At the r²SCAN level, AuAlTe2 in I-42d shows an energy relative to competing phases of 43 meV/atom.
According to r2SCAN+rVV10, Ba(IO3)2 (barium iodate) in P2_1, no. 4 has a net magnetic moment μ of 0.00 μB/atom.